DFT results

- TaLi7O6 [R3, #146], (0001)-plane biaxial strain: -2.4%: r2SCAN+rVV10+SOC volume 8.8 Å³ per atom
- LuNi2Si2 [I4/mmm], -1% uniaxial strain along [100]: HSE06 hybrid DFT theoretical band gap 0.00 eV
- zinc-blende GaAs [F-43m], +3.6% uniaxial strain along [111], other dimensions held: DFT-LDA lowest optical phonon at the zone centre (negative if imaginary) 252.2 cm⁻¹
- In3Nb5 [Cmmm, #65]: DFT (PBEsol) lowest optical phonon at the zone centre (negative if imaginary) 104.4 cm⁻¹
- PdSiS3 [C2/m, #12], under uniaxial strain of -0.75% in the [010] direction: TASK theoretical band gap 1.56 eV
- Pb3Si [Pmma, #51]: BLYP (remark: without LO-TO splitting) highest zone-center phonon 242 cm⁻¹
- NiO [R-3m, #166], under uniaxial strain of -3% in the [1-100] direction: PBEsol+U magnetic moment 0.00 μB per atom
- KAgBr2 [P4/nmm]: mBEEF electron effective mass 0.34 electron masses
- AlMo6Ge [Pm-3, #200]: DFT (PBEsol) volume 14.8 Å³ per atom
- K2CdGeSe4 [I-4]: rMS-RPBEl volume 33.3 Å³ per atom
- Sr2Rb2AsSb [P4mm, #99]: DFT (PBEsol) formation energy -0.76 eV per atom
- Cd2Si2PSbAs2 [C2, #5], under uniaxial strain of +2% in the [010] direction: r2SCAN+D4+SOC energy relative to the unstrained cell 2.006 meV/atom, uniaxial stress, positive in tension 1.341 GPa